[r²SCAN with a full core hole] amorphous In-Ga oxide (In:Ga = 1:2), O atom (of those within 4 Å) whose 1s level changes most at an O vacancy (charge +2) (remark: such values missed their lab check; a learned potential made the glass; some sites include a lasting rearrangement of the glass): shift of the centroid of the O K-edge absorption (relative to the same atom without the defect, mean over 37 sites) = -0.11 eV, shift of the centroid of the O K-edge absorption (relative to the same atom without the defect, lowest of 37 sites) = -0.91 eV, shift of the centroid of the O K-edge absorption (relative to the same atom without the defect, highest of 37 sites) = 0.67 eV, scatter (1σ) of the shift of the centroid of the O K-edge absorption (over 37 sites) = 0.33 eV, shift of the centroid of the O K-edge absorption (relative to the same atom without the defect, mean over the 8 sites where it's bonded to 3 Ga) = 0.03 eV, shift of the centroid of the O K-edge absorption (relative to the same atom without the defect, mean over the 5 sites where it's bonded to 2 In and 1 Ga) = 0.04 eV